Simulation summary

| Compound | Symmetry | Method | Result |
|---|---|---|---|
| Ca2LaAg9 | R-3m | r²SCAN | V_zz at the Ca nucleus -0.04 ×10²¹ V/m²; V_zz at the La nucleus 10.2 ×10²¹ V/m²; asymmetry parameter of the electric field gradient at La 0.00; La quadrupolar coupling constant C_Q (absolute value) 50.9 MHz; highest nuclear quadrupole resonance frequency of lanthanum 10.9 MHz |
| tetragonal CdZnSn2As4 | #82 | r²SCAN+rVV10 | V_zz at the Cd nucleus -0.26 ×10²¹ V/m²; asymmetry parameter of the electric field gradient at Cd 0.00; V_zz at the Zn nucleus 0.61 ×10²¹ V/m²; asymmetry parameter of the electric field gradient at Zn 0.00; Zn quadrupolar coupling constant C_Q (absolute value) 1.81 MHz; highest nuclear quadrupole resonance frequency of zinc 0.542 MHz |
| orthorhombic VMoB3 | #63 | r²SCAN | V_zz at the V nucleus -1.59 ×10²¹ V/m²; asymmetry parameter of the electric field gradient at V 0.04; V quadrupolar coupling constant C_Q (absolute value) 2.00 MHz; highest nuclear quadrupole resonance frequency of vanadium 0.429 MHz; V_zz at the Mo nucleus 4.87 ×10²¹ V/m²; asymmetry parameter of the electric field gradient at Mo 0.24 |
| orthorhombic RhAl5 | #51 | r²SCAN | V_zz at the Rh nucleus -2.56 ×10²¹ V/m²; asymmetry parameter of the electric field gradient at Rh 0.26 |
| tetragonal SrSnP | #129 | r²SCAN+rVV10 | V_zz at the P nucleus 7.38 ×10²¹ V/m²; asymmetry parameter of the electric field gradient at P 0.00 |
| triclinic C7H13NO2 | #2 | r²SCAN+rVV10 | V_zz at the N nucleus 2.56 ×10²¹ V/m²; asymmetry parameter of the electric field gradient at N 0.26; N quadrupolar coupling constant C_Q (absolute value) 1.26 MHz; highest nuclear quadrupole resonance frequency of nitrogen 1.03 MHz |
| tetragonal SrAg4Sn2 | #136 | r²SCAN | V_zz at the Sr nucleus -1.41 ×10²¹ V/m²; asymmetry parameter of the electric field gradient at Sr 0.77; Sr quadrupolar coupling constant C_Q (absolute value) 10.4 MHz; highest nuclear quadrupole resonance frequency of strontium 1.65 MHz; V_zz at the Ag nucleus 2.14 ×10²¹ V/m²; asymmetry parameter of the electric field gradient at Ag 0.62 |
| NASICON-type LiTi2(PO4)3 | - | r²SCAN | V_zz at the Li nucleus 0.00 ×10²¹ V/m²; V_zz at the Ti nucleus 0.057 ×10²¹ V/m²; asymmetry parameter of the electric field gradient at Ti 0.00; Ti quadrupolar coupling constant C_Q (absolute value) 0.339 MHz; highest nuclear quadrupole resonance frequency of titanium 0.073 MHz; V_zz at the P nucleus 1.22 ×10²¹ V/m² |
| MnIr5Al6 | Cmmm | r²SCAN | V_zz at the Mn nucleus -5.32 ×10²¹ V/m²; asymmetry parameter of the electric field gradient at Mn 0.46; Mn quadrupolar coupling constant C_Q (absolute value) 42.5 MHz; highest nuclear quadrupole resonance frequency of manganese 12.3 MHz |
| CaFeTa2N4 | Cmcm | r²SCAN | V_zz at the Ca nucleus 2.99 ×10²¹ V/m²; asymmetry parameter of the electric field gradient at Ca 0.14; Ca quadrupolar coupling constant C_Q (absolute value) 2.95 MHz; highest nuclear quadrupole resonance frequency of calcium 0.632 MHz; V_zz at the Fe nucleus -3.27 ×10²¹ V/m²; asymmetry parameter of the electric field gradient at Fe 0.86 |
| monoclinic SrAgGa | #12 | r²SCAN | V_zz at the Ga nucleus 4.52 ×10²¹ V/m²; asymmetry parameter of the electric field gradient at Ga 0.74; Ga quadrupolar coupling constant C_Q (absolute value) 18.7 MHz; highest nuclear quadrupole resonance frequency of gallium 10.2 MHz |
| tetragonal Nb2MoCr | #123 | r²SCAN | V_zz at the Nb nucleus -0.19 ×10²¹ V/m²; asymmetry parameter of the electric field gradient at Nb 0.00; Nb quadrupolar coupling constant C_Q (absolute value) 1.50 MHz; highest nuclear quadrupole resonance frequency of niobium 0.250 MHz; V_zz at the Cr nucleus -1.01 ×10²¹ V/m²; asymmetry parameter of the electric field gradient at Cr 0.00 |
| triclinic Na2MnU2(C2O4)6·4H2O | #2 | r²SCAN+U | V_zz at the Na nucleus 1.05 ×10²¹ V/m²; asymmetry parameter of the electric field gradient at Na 0.63; Na quadrupolar coupling constant C_Q (absolute value) 2.64 MHz; highest nuclear quadrupole resonance frequency of sodium 1.40 MHz; V_zz at the Mn nucleus -1.82 ×10²¹ V/m²; asymmetry parameter of the electric field gradient at Mn 0.71 |
| tetragonal Mg5Ga4Ge | #123 | r²SCAN | V_zz at the Ge nucleus -8.18 ×10²¹ V/m²; asymmetry parameter of the electric field gradient at Ge 0.00; Ge quadrupolar coupling constant C_Q (absolute value) 38.8 MHz; highest nuclear quadrupole resonance frequency of germanium 6.46 MHz |
| monoclinic Ba2Ca3Rh2 | #12 | r²SCAN | V_zz at the Ba nucleus 5.15 ×10²¹ V/m²; asymmetry parameter of the electric field gradient at Ba 0.86; Ba quadrupolar coupling constant C_Q (absolute value) 29.4 MHz; highest nuclear quadrupole resonance frequency of barium 16.4 MHz; V_zz at the Rh nucleus -4.51 ×10²¹ V/m²; asymmetry parameter of the electric field gradient at Rh 0.05 |
| triclinic CsAuSiH6 | #1 | r²SCAN | V_zz at the Cs nucleus 2.12 ×10²¹ V/m²; asymmetry parameter of the electric field gradient at Cs 0.46; Cs quadrupolar coupling constant C_Q (absolute value) 0.176 MHz; highest nuclear quadrupole resonance frequency of cesium 0.037 MHz; V_zz at the Si nucleus -0.55 ×10²¹ V/m²; asymmetry parameter of the electric field gradient at Si 0.87 |
| monoclinic Sr2CuAs2 | #12 | r²SCAN+rVV10 | V_zz at the Cu nucleus 8.09 ×10²¹ V/m²; asymmetry parameter of the electric field gradient at Cu 0.27; Cu quadrupolar coupling constant C_Q (absolute value) 43.0 MHz; highest nuclear quadrupole resonance frequency of copper 21.8 MHz |
| orthorhombic Ag5NiBr8 | #71 | r²SCAN+U+rVV10 | V_zz at the Ni nucleus 1.49 ×10²¹ V/m²; asymmetry parameter of the electric field gradient at Ni 0.13; Ni quadrupolar coupling constant C_Q (absolute value) 5.84 MHz; highest nuclear quadrupole resonance frequency of nickel 2.93 MHz |
| hexagonal LaNi4Al6 | #187 | r²SCAN | V_zz at the La nucleus -9.36 ×10²¹ V/m²; asymmetry parameter of the electric field gradient at La 0.00; La quadrupolar coupling constant C_Q (absolute value) 46.6 MHz; highest nuclear quadrupole resonance frequency of lanthanum 9.99 MHz |
| dissakisite CaLaMgAl2Si3O12(OH) | - | r²SCAN | V_zz at the H nucleus 3.18 ×10²¹ V/m²; asymmetry parameter of the electric field gradient at H 0.03; H quadrupolar coupling constant C_Q (absolute value) 0.220 MHz; highest nuclear quadrupole resonance frequency of hydrogen 0.167 MHz |
| orthorhombic MnPd5In2 | #69 | r²SCAN | V_zz at the Mn nucleus 1.50 ×10²¹ V/m²; asymmetry parameter of the electric field gradient at Mn 0.65; Mn quadrupolar coupling constant C_Q (absolute value) 12.0 MHz; highest nuclear quadrupole resonance frequency of manganese 3.36 MHz; V_zz at the In nucleus 3.73 ×10²¹ V/m²; asymmetry parameter of the electric field gradient at In 0.11 |
| hexagonal Sr3AuAl3Si2 | #189 | r²SCAN | V_zz at the Sr nucleus 1.76 ×10²¹ V/m²; asymmetry parameter of the electric field gradient at Sr 0.42; Sr quadrupolar coupling constant C_Q (absolute value) 13.0 MHz; highest nuclear quadrupole resonance frequency of strontium 2.13 MHz; V_zz at the Al nucleus -1.18 ×10²¹ V/m²; asymmetry parameter of the electric field gradient at Al 0.26 |
| orthorhombic Pd8Bi4Se | #25 | r²SCAN | V_zz at the Se nucleus 8.98 ×10²¹ V/m²; asymmetry parameter of the electric field gradient at Se 0.05 |
| trigonal BaMn2FeH8 | #147 | r²SCAN | V_zz at the Ba nucleus -7.69 ×10²¹ V/m²; asymmetry parameter of the electric field gradient at Ba 0.00; Ba quadrupolar coupling constant C_Q (absolute value) 43.9 MHz; highest nuclear quadrupole resonance frequency of barium 21.9 MHz; V_zz at the Mn nucleus 0.076 ×10²¹ V/m²; asymmetry parameter of the electric field gradient at Mn 0.00 |
| monoclinic ScOF | #14 | r²SCAN | V_zz at the Sc nucleus 2.28 ×10²¹ V/m²; asymmetry parameter of the electric field gradient at Sc 0.63; Sc quadrupolar coupling constant C_Q (absolute value) 12.1 MHz; highest nuclear quadrupole resonance frequency of scandium 2.48 MHz; V_zz at the O nucleus -1.01 ×10²¹ V/m²; asymmetry parameter of the electric field gradient at O 0.35 |
| orthorhombic Sc3Pd4Si4 | #71 | r²SCAN | V_zz at the Pd nucleus -5.03 ×10²¹ V/m²; asymmetry parameter of the electric field gradient at Pd 0.03; Pd quadrupolar coupling constant C_Q (absolute value) 80.3 MHz; highest nuclear quadrupole resonance frequency of palladium 24.1 MHz |
| tetragonal Ca2Pd3PtSb4 | #115 | r²SCAN | V_zz at the Ca nucleus 0.41 ×10²¹ V/m²; asymmetry parameter of the electric field gradient at Ca 0.41; Ca quadrupolar coupling constant C_Q (absolute value) 0.400 MHz; highest nuclear quadrupole resonance frequency of calcium 0.084 MHz |
| Mg2Zn3Al | R-3m | r²SCAN | V_zz at the Mg nucleus 0.12 ×10²¹ V/m²; asymmetry parameter of the electric field gradient at Mg 0.00; Mg quadrupolar coupling constant C_Q (absolute value) 0.586 MHz; highest nuclear quadrupole resonance frequency of magnesium 0.176 MHz; V_zz at the Zn nucleus -0.93 ×10²¹ V/m²; asymmetry parameter of the electric field gradient at Zn 0.30 |
| monoclinic C20H12N6O2 | #14 | r²SCAN+rVV10 | V_zz at the O nucleus 12.9 ×10²¹ V/m²; asymmetry parameter of the electric field gradient at O 0.07; O quadrupolar coupling constant C_Q (absolute value) 7.99 MHz; highest nuclear quadrupole resonance frequency of oxygen 2.39 MHz |
| cubic Cu3CoS4 | #215 | r²SCAN | V_zz at the Cu nucleus -1.91 ×10²¹ V/m²; asymmetry parameter of the electric field gradient at Cu 0.00; Cu quadrupolar coupling constant C_Q (absolute value) 10.1 MHz; highest nuclear quadrupole resonance frequency of copper 5.07 MHz; V_zz at the Co nucleus 0.11 ×10²¹ V/m²; asymmetry parameter of the electric field gradient at Co 0.00 |
| hexagonal Ca3NiIn3Si2 | #189 | r²SCAN | V_zz at the Si nucleus -5.50 ×10²¹ V/m²; asymmetry parameter of the electric field gradient at Si 0.00 |
| cubic TiZn2 | #227 | r²SCAN | V_zz at the Ti nucleus 0.00 ×10²¹ V/m²; V_zz at the Zn nucleus 1.87 ×10²¹ V/m²; asymmetry parameter of the electric field gradient at Zn 0.00; Zn quadrupolar coupling constant C_Q (absolute value) 5.53 MHz; highest nuclear quadrupole resonance frequency of zinc 1.66 MHz |